Computed values

We ran r2SCAN on Ba4SrInAl5 in P-6m2 and found that its imaginary part of the interband dielectric function at 3 eV is 14 and its imaginary part of the interband dielectric function at 5 eV is 4.1.

When trigonal PtTe<sub>2</sub> in P-3m1 is calculated with r2SCAN+rVV10, the imaginary part of the interband dielectric function at 3 eV is 11 and the imaginary part of the interband dielectric function at 5 eV is 6.2.

When hexagonal Au<sub>3</sub>Y in P6<sub>3</sub>/mmc is calculated with r2SCAN, the imaginary part of the interband dielectric function at 0.5 eV is 62, the imaginary part of the interband dielectric function at 0.75 eV is 75, the imaginary part of the interband dielectric function at 1 eV is 41, the imaginary part of the interband dielectric function at 1.25 eV is 30, the imaginary part of the interband dielectric function at 1.5 eV is 18 and the imaginary part of the interband dielectric function at 2 eV is 8.9.

We ran r2SCAN+rVV10 on tetragonal SeTe<sub>4</sub>Y<sub>5</sub> in I4/mmm and found that its imaginary part of the interband dielectric function at 3 eV is 2.9 and its imaginary part of the interband dielectric function at 5 eV is 9.5.

We ran r2SCAN on AuSb2 in Pa-3 and found that its imaginary part of the interband dielectric function at 0.5 eV is 59, its imaginary part of the interband dielectric function at 0.75 eV is 34, its imaginary part of the interband dielectric function at 1 eV is 23, its imaginary part of the interband dielectric function at 1.25 eV is 32, its imaginary part of the interband dielectric function at 1.5 eV is 39 and its imaginary part of the interband dielectric function at 2 eV is 32.

We ran r2SCAN+rVV10 on orthorhombic AgSbSr<sub>2</sub> in Amm2 and found that its imaginary part of the interband dielectric function at 0.5 eV is 16, its imaginary part of the interband dielectric function at 0.75 eV is 11, its imaginary part of the interband dielectric function at 1 eV is 6.5, its imaginary part of the interband dielectric function at 1.25 eV is 7.1, its imaginary part of the interband dielectric function at 1.5 eV is 9.4 and its imaginary part of the interband dielectric function at 2 eV is 13.

We ran r2SCAN on hexagonal HfP<sub>4</sub>V<sub>6</sub> in P-6m2 and found that its imaginary part of the interband dielectric function at 0.5 eV is 49, its imaginary part of the interband dielectric function at 0.75 eV is 52, its imaginary part of the interband dielectric function at 1 eV is 56, its imaginary part of the interband dielectric function at 1.25 eV is 36, its imaginary part of the interband dielectric function at 1.5 eV is 27 and its imaginary part of the interband dielectric function at 2 eV is 26.

When CeRh2As2 in P4/nmm is calculated with r2SCAN, the imaginary part of the interband dielectric function at 0.5 eV is 62, the imaginary part of the interband dielectric function at 0.75 eV is 35, the imaginary part of the interband dielectric function at 1 eV is 31, the imaginary part of the interband dielectric function at 1.25 eV is 24, the imaginary part of the interband dielectric function at 1.5 eV is 23 and the imaginary part of the interband dielectric function at 2 eV is 15.

We ran r2SCAN on tetragonal CaGa<sub>2</sub>Mg<sub>6</sub> in P4/mmm and found that its imaginary part of the interband dielectric function at 0.5 eV is 86, its imaginary part of the interband dielectric function at 0.75 eV is 65, its imaginary part of the interband dielectric function at 1 eV is 41, its imaginary part of the interband dielectric function at 1.25 eV is 36, its imaginary part of the interband dielectric function at 1.5 eV is 35 and its imaginary part of the interband dielectric function at 2 eV is 20.

We ran r2SCAN+rVV10 on orthorhombic La<sub>3</sub>ScSe<sub>4</sub> in Cmmm and found that its imaginary part of the interband dielectric function at 0.5 eV is 20, its imaginary part of the interband dielectric function at 0.75 eV is 5.9, its imaginary part of the interband dielectric function at 1 eV is 3.4, its imaginary part of the interband dielectric function at 1.25 eV is 3.0, its imaginary part of the interband dielectric function at 1.5 eV is 2.6 and its imaginary part of the interband dielectric function at 2 eV is 2.1.

We ran r2SCAN on IrPd5 in Cmmm and found that its imaginary part of the interband dielectric function at 0.5 eV is 175, its imaginary part of the interband dielectric function at 0.75 eV is 102, its imaginary part of the interband dielectric function at 1 eV is 59, its imaginary part of the interband dielectric function at 1.25 eV is 43, its imaginary part of the interband dielectric function at 1.5 eV is 34 and its imaginary part of the interband dielectric function at 2 eV is 23.

When BaPd2In9 in P6/mmm is calculated with r2SCAN, the imaginary part of the interband dielectric function at 0.5 eV is 82, the imaginary part of the interband dielectric function at 0.75 eV is 69, the imaginary part of the interband dielectric function at 1 eV is 71, the imaginary part of the interband dielectric function at 1.25 eV is 61, the imaginary part of the interband dielectric function at 1.5 eV is 45 and the imaginary part of the interband dielectric function at 2 eV is 23.